First-principles data

GaIn3P4 (P-43m, #215) by PET-OMAD-S (machine-learned potential) → mixing energy relative to InP and GaP in the F-43m structure 14.42 meV/atom
CuAu-ordered GaInP2 by DFT (LDA) (remark: doubtful: it includes the strain energy of another functional's geometry) → mixing energy relative to InP and GaP in the F-43m structure 25.28 meV/atom
luzonite-type Ga3InP4 by DFT (LDA) (remark: doubtful: it includes the strain energy of another functional's geometry) → mixing energy relative to InP and GaP in the F-43m structure 21.94 meV/atom